Simulation summary

With DFT-PBEsol, we obtain for Ti at the Σ11 (113)[1-10] symmetric tilt grain boundary in fcc Cu (one solute atom per 0.85 nm²) (remark: only its sign in r2SCAN was checked against measurements) a solute-induced change in the work of separation per solute atom in the Rice-Wang model, solute staying where cleavage leaves it (negative = embrittling) of 0.67 eV. With RPBE, we obtain for Nb at the Σ11 (332)[1-10] symmetric tilt grain boundary in bcc Mo (one solute atom per 0.93 nm²) (remark: only its sign in r2SCAN was checked against measurements) a solute-induced change in the work of separation per solute atom in the Rice-Wang model, solute staying where cleavage leaves it (negative = embrittling) of 0.14 eV. With DFT-PBEsol, we obtain for the interfacial oxygen interstitial in coincidence-matched tetragonal WSi₂(110)/3C-SiC(111) with the SiC slab terminated by Si (one solute atom per 0.71 nm², matched at 4:9 surface cells, rotated by 0.2°, SiC strained by -1.7% and -2.5%) (remark: the same calculation in r2SCAN missed its lab check; an idealized interface, with no sites tried inside the SiC; includes a transfer of charge that parted faces wouldn't have) a free-surface minus interface segregation energy per solute atom (Rice-Wang, negative = embrittling), with the solute on the SiC fracture surface of -1.23 eV. Calculations on interstitial F segregated to the tetragonal WSi₂(110)/TiN(111) interface with N termination of the TiN (one solute atom per 0.71 nm², matched at 4:9 surface cells, rotated by 0.2°, TiN strained by 1.2% and 0.4%) with DFT-r2SCAN (remark: this method missed its lab check; an idealized interface, with no sites tried inside the TiN) yield a free-surface minus interface segregation energy per solute atom (Rice-Wang, negative = embrittling), with the solute on the TiN fracture surface of -0.84 eV and a solute-induced change in the work of separation per unit area, with the solute left on the TiN fracture surface of -0.19 J m-2. Calculations on the Cl_Sc substitution at the CSL Σ3 (112)[11̄0] symmetric tilt boundary in Al₃Sc with the L1_2 structure (one solute atom per 1.64 nm²) with DFT-PBEsol (remark: not checked against measurements; the cut leaves faces that lie above the crystal's plain ones) yield a Rice-Wang change in work of separation per solute atom, solute at its most stable site on either fracture surface (negative if embrittling) of -2.36 eV. With rev-vdW-DF2, we obtain for Zr at the coincidence interface between Cu(111) and bilayer graphene (one solute atom per 0.66 nm², matched at 12:13 surface cells, rotated by 16.1°, graphene strained by -1.5% and -1.5%) (remark: the same calculation in r2SCAN missed its lab check; an idealized interface, with no sites tried inside the graphene) a Rice-Wang ΔW_sep per solute, solute retained on the cleaved Cu surface (< 0 embrittling) of 0.74 eV. With RPBE, we obtain for Ag at the coincidence interface of Ru(0001) with β-Si3N4(0001) (one solute atom per 1.58 nm², matched at 25:3 surface cells, rotated by 30°, Si3N4 strained by 2.6% and 2.6%) (remark: the same calculation in r2SCAN missed its lab check; an idealized interface, with no sites tried inside the Si3N4) a Rice-Wang ΔW_sep per solute, solute retained on the cleaved Ru surface (< 0 embrittling) of -0.65 eV. With DFT-PBEsol, we obtain for interstitial N at the coincidence interface of C54 TiSi2(001) with Ta-terminated WC-type TaN(0001) (one solute atom per 1.38 nm², matched at 7:19 surface cells, rotated by 4.2°, TaN strained by -1.2% and -1.8%, with a the shortest axis and c the longest) (remark: the same calculation in r2SCAN missed its lab check; an idealized interface, with no sites tried inside the TaN; the conductor would break within itself first) a free-surface minus interface segregation energy per solute atom (Rice-Wang, negative = embrittling), with the solute on the TaN fracture surface of -0.82 eV. Calculations on Cl substituting for Ni at the metastable form of the coincidence interface of Si-terminated NiSi2(111) with N-terminated TiN(111) (one solute atom per 0.88 nm², matched at 7:12 surface cells, rotated by 10.9°, TiN strained by -2.8% and -2.8%) with RPBE (remark: the same calculation in r2SCAN missed its lab check; an idealized interface, with no sites tried inside the TiN; the clean interface may be only metastable; the fracture surfaces are metastable; a lower, rearranged form isn't counted; the conductor would break within itself first) yield a free-surface minus interface segregation energy per solute atom (Rice-Wang, negative = embrittling), with the solute on the NiSi₂ fracture surface of -1.17 eV. Calculations on S substituting for Al at the coincidence interface of Al-terminated θ-CuAl2(001) with two sheets of graphene (one solute atom per 1.08 nm², matched at 3:20 surface cells, rotated by 15°, graphene strained by 3.5% and -0.4%) with r2SCAN+rVV10 (remark: the same calculation in r2SCAN missed its lab check; an idealized interface, with no sites tried inside the graphene) yield a change in work of separation per solute atom (Rice-Wang model, solute left on the graphene surface, negative for embrittlement) of 4.26 eV and a change in the work of separation per area (solute on the graphene fracture surface) of 0.63 J/m². Calculations on O at the coincidence interface of Cu(111) with N-terminated TiN(111) (one solute atom per 0.66 nm², matched at 4:3 surface cells, rotated by 30°, TiN strained by -2.4% and -2.4%) with DFT-r2SCAN (remark: this method missed its lab check; an idealized interface, with no sites tried inside the TiN) yield a Rice-Wang ΔW_sep per solute, solute retained on the cleaved Cu surface (< 0 embrittling) of -1.48 eV and a ΔW_sep per unit area, solute staying with the Cu slab on separation of -0.36 J m-2. With DFT-r2SCAN, we obtain for Ta at the coincidence interface of Ru(0001) with TiN(001) (one solute atom per 1.01 nm², matched at 16:11 surface cells, rotated by 4.3°, TiN strained by 3.1% and -0.2%) (remark: this method missed its lab check; an idealized interface, with no sites tried inside the TiN) a Rice-Wang ΔW_sep per solute, solute retained on the cleaved Ru surface (< 0 embrittling) of 0.09 eV and a ΔW_sep per unit area, solute staying with the Ru slab on separation of 0.01 J m-2. Calculations on Ge at the coincidence-site interface joining Mo(001) to TiN(001) (one solute atom per 0.79 nm², matched at 8:9 surface cells, rotated by 45°, TiN strained by -0.7% and -0.7%) with RPBE (remark: the same calculation in r2SCAN missed its lab check; an idealized interface, with no sites tried inside the TiN) yield a free-surface minus interface segregation energy per solute atom (Rice-Wang, negative = embrittling), with the solute on the TiN fracture surface of 2.19 eV. Calculations on sigma-5 (310)[001] symmetric tilt grain boundary in fcc Rh with S impurity (one solute atom per 0.91 nm²) with RPBE (remark: only its sign in r2SCAN was checked against measurements) yield a solute-induced change in the work of separation per solute atom in the Rice-Wang model, solute staying where cleavage leaves it (negative = embrittling) of -1.90 eV. With DFT-r2SCAN, we obtain for Ir-substituting P at the [001] symmetric tilt Σ5 (310) grain boundary in CsCl-type IrAl (one solute atom per 0.85 nm²) (remark: not checked against measurements) a Rice-Wang change in work of separation per solute atom, solute at its most stable site on either fracture surface (negative if embrittling) of -1.80 eV, a ΔW_sep per unit area with the solute on its preferred fracture surface, at the most stable site of -0.34 J m-2 and an E(solute at its most stable site on either fracture surface) − E(solute substituted in bulk IrAl) of -4.11 eV. With DFT-PBEsol, we obtain for Co_Si at the (011) twin boundary in C54 TiSi₂ (one solute atom per 1.13 nm², with a the shortest axis and c the longest) (remark: not checked against measurements) a Rice-Wang change in work of separation per solute atom, solute at its most stable site on either fracture surface (negative if embrittling) of -1.29 eV. Calculations on P-doped Σ11 (113)[11̄0] symmetric tilt grain boundary in fcc Ir (one solute atom per 0.86 nm²) with DFT-r2SCAN (remark: only its sign was checked against measurements) yield a solute-induced change in the work of separation per solute atom in the Rice-Wang model, solute staying where cleavage leaves it (negative = embrittling) of -1.99 eV and a change in the Griffith work of interfacial separation due to the solute (solute left at the site where cleavage finds it) of -0.37 J m-2. With DFT-r2SCAN, we obtain for Re segregant at the N-terminated Mo(110)/WC-type TaN(0001) coincidence interface (one solute atom per 1.05 nm², matched at 15:14 surface cells, rotated by 0.4°, TaN strained by 1.4% and -0.7%) (remark: this method missed its lab check; an idealized interface, with no sites tried inside the TaN; the fracture surfaces are metastable; may not be fully relaxed) a free-surface minus interface segregation energy per solute atom (Rice-Wang, negative = embrittling), with the solute on the TaN fracture surface of 0.95 eV and a solute-induced change in the work of separation per unit area, with the solute left on the TaN fracture surface of 0.14 J m-2. With DFT-PBEsol, we obtain for interstitial H at the coincidence interface of Al-terminated θ-CuAl2(001) with Ti(0001) (one solute atom per 1.08 nm², matched at 3:15 surface cells, rotated by 15°, Ti strained by 0.1% and -3.6%) (remark: the same calculation in r2SCAN missed its lab check; an idealized interface, with no sites tried inside the Ti; the partner has distorted; the interface was relaxed in a higher electronic state; the conductor would break within itself first) a free-surface minus interface segregation energy per solute atom (Rice-Wang, negative = embrittling), with the solute on the CuAl₂ fracture surface of 0.82 eV. Calculations on Rh-substituting W at the [001] symmetric tilt Σ5 (310) grain boundary in CsCl-type RhAl (one solute atom per 0.84 nm²) with RPBE (remark: not checked against measurements) yield a Rice-Wang change in work of separation per solute atom, solute at its most stable site on either fracture surface (negative if embrittling) of 0.80 eV. With DFT-PBEsol, we obtain for Cl substituting for Al at the (211) twin boundary in θ-CuAl₂ (one solute atom per 0.74 nm²) (remark: not checked against measurements) a solute-induced change in the work of separation per solute atom in the Rice-Wang model, solute staying where cleavage leaves it (negative = embrittling) of -1.52 eV. Calculations on Ni-substituting P at the [001] symmetric tilt Σ5 (310) grain boundary in CsCl-type NiAl (one solute atom per 0.78 nm²) with DFT-r2SCAN (remark: not checked against measurements; the host has moments that may be an artifact) yield a solute-induced change in the work of separation per solute atom in the Rice-Wang model, solute staying where cleavage leaves it (negative = embrittling) of -1.17 eV, a change in the Griffith work of interfacial separation due to the solute (solute left at the site where cleavage finds it) of -0.24 J m-2 and a free-surface segregation energy ΔE_seg^FS in NiAl, relative to the solute on a substitutional bulk site, with the solute where cleavage leaves it (negative = segregation favored) of -3.33 eV. With DFT-PBEsol, we obtain for interfacial C at coincident Mo(110)/3C-SiC(111) (Si-terminated) (one solute atom per 0.84 nm², matched at 6:5 surface cells, rotated by 19.5°, SiC strained by 2.3% and 0.2%) (remark: the same calculation in r2SCAN missed its lab check; an idealized interface, with no sites tried inside the SiC) a Rice-Wang ΔW_sep per solute, solute retained on the cleaved Mo surface (< 0 embrittling) of -0.24 eV. With DFT-r2SCAN, we obtain for B at the [11̄00](112̄3) STGB in hcp Ru (tilt axis [11̄00], boundary plane (112̄3)) (one solute atom per 0.83 nm²) (remark: only its sign was checked against measurements; the host has moments that may be an artifact) a Rice-Wang change in work of separation per solute atom, solute at its most stable site on either fracture surface (negative if embrittling) of 0.06 eV and a ΔW_sep per unit area with the solute on its preferred fracture surface, at the most stable site of 0.01 J m-2. Calculations on Ta at the Mo/β-Si₃N₄ coincidence phase boundary, (110) plane of Mo against (0001) plane of β-Si₃N₄ (one solute atom per 1.05 nm², matched at 15:2 surface cells, rotated by 19.5°, Si3N4 strained by 3.6% and 1.5%) with DFT-r2SCAN (remark: this method missed its lab check; an idealized interface, with no sites tried inside the Si3N4) yield a Rice-Wang ΔW_sep per solute, solute retained on the cleaved Mo surface (< 0 embrittling) of 0.43 eV and a ΔW_sep per unit area, solute staying with the Mo slab on separation of 0.07 J m-2. With DFT-PBEsol, we obtain for interstitial O at the Σ9 (221)[1-10] symmetric tilt grain boundary in fluorite CoSi2 (one solute atom per 1.27 nm²) (remark: not checked against measurements) a Rice-Wang change in work of separation per solute atom, solute at its most stable site on either fracture surface (negative if embrittling) of -1.38 eV. Calculations on the B_Si substitutional defect at the coincidence interface formed by the Si-terminated (111) surfaces of CoSi₂ and zinc-blende SiC (one solute atom per 1.10 nm², matched at 9:13 surface cells, rotated by 13.9°, SiC strained by 1.5% and 1.5%) with RPBE (remark: the same calculation in r2SCAN missed its lab check; an idealized interface, with no sites tried inside the SiC) yield a free-surface minus interface segregation energy per solute atom (Rice-Wang, negative = embrittling), with the solute on the CoSi₂ fracture surface of 0.25 eV. Calculations on Cl at the Rh(111)/Ti(0001) coincidence interface (one solute atom per 1.00 nm², matched at 16:13 surface cells, rotated by 13.9°, Ti strained by 1.6% and 1.6%) with DFT-r2SCAN (remark: this method missed its lab check; an idealized interface, with no sites tried inside the Ti; a lower, rearranged form isn't counted; the conductor would break within itself first) yield a Rice-Wang ΔW_sep per solute, solute retained on the cleaved Ti surface (< 0 embrittling) of -5.71 eV and a ΔW_sep per unit area, solute staying with the Ti slab on separation of -0.91 J m-2. With DFT-r2SCAN, we obtain for H at the Cu(111)/Ru(0001) coincidence interface (one solute atom per 0.72 nm², matched at 13:12 surface cells, rotated by 16.1°, Ru strained by -2.7% and -2.7%) (remark: this method missed its lab check; an idealized interface, with no sites tried inside the Ru; the conductor would break within itself first) a Rice-Wang ΔW_sep per solute, solute retained on the cleaved Cu surface (< 0 embrittling) of -0.42 eV and a ΔW_sep per unit area, solute staying with the Cu slab on separation of -0.09 J m-2. Calculations on interstitial H at the Σ7 (321)[-111] symmetric tilt grain boundary in CsCl-type RuAl (one solute atom per 1.00 nm²) with DFT-PBEsol (remark: not checked against measurements) yield a Rice-Wang change in work of separation per solute atom, solute at its most stable site on either fracture surface (negative if embrittling) of -0.62 eV. Calculations on sigma-5 (310)[001] symmetric tilt grain boundary in fcc Al with O impurity (one solute atom per 1.01 nm²) with DFT-r2SCAN (remark: only its sign was checked against measurements) yield a Rice-Wang change in work of separation per solute atom, solute at its most stable site on either fracture surface (negative if embrittling) of -0.32 eV and a ΔW_sep per unit area with the solute on its preferred fracture surface, at the most stable site of -0.05 J m-2. Calculations on O at the coincidence interface of Rh(111) with bcc Ta(110) (one solute atom per 0.75 nm², matched at 6:5 surface cells, rotated by 19.5°, Ta strained by -0.4% and -2.4%) with RPBE (remark: the same calculation in r2SCAN missed its lab check; an idealized interface, with no sites tried inside the Ta; the conductor would break within itself first) yield a Rice-Wang ΔW_sep per solute, solute retained on the cleaved Ta surface (< 0 embrittling) of -1.67 eV.